Calculated properties

RbIn5Br6 (C2/m) | r²SCAN+rVV10 | volume 36 Å³ per atom
lanthanum iridium germanide (LaIrGe) (P63/mmc, hexagonal) | r²SCAN | volume 23 Å³ per atom